Crystal	Case	Method	Remark	C_Q(¹⁷O) [MHz]
a-InGaZnO4 (low density, 5.53 g/cc)	O atom (bonded to 4 In; to 3 In without the defect; 2.40 Å from the defect) at an O vacancy holding one H (charge +1; as H on metal; the missing O was bonded to 2 In and 1 Zn; nearest metals In at 1.9 Å, In at 2.0 Å, In at 3.2 Å, Zn at 3.4 Å and In at 3.4 Å)	HSE06 on r2SCAN geometries	such values missed their lab check; a learned potential made the glass; includes a lasting rearrangement of the glass	-2.59